Calculated properties

transition-state theory on rev-vdW-DF2//r²SCAN+rVV10 run on amorphous SiO2 surface with an OH density of 4.1 nm⁻², reaction [C7H17NO2Si]H* + HfCl4 → [C7H17NO2Si]HfCl3* + HCl at a full inhibitor layer of (3-aminopropyl)triethoxysilane (bound by APTES + H* → SiC7H18NO2* + C2H6O; 1.4 per nm²), 1.45 nm² cell, gas at 10 Pa (remark: not checked against measurements; from a constrained structure, not a true saddle; one patch of a glass that a learned potential made; the products lie above the transition state; the slab has a lower form; with estimated vibrations) finished: log10 of the net rate per site in s⁻¹ at 150 °C, for this reaction in the absence of competing ones = -4.8, log10 of the net rate per site in s⁻¹ at 250 °C, for this reaction in the absence of competing ones = -3.7, log10 of the net rate per site in s⁻¹ at 350 °C, for this reaction in the absence of competing ones = -3.1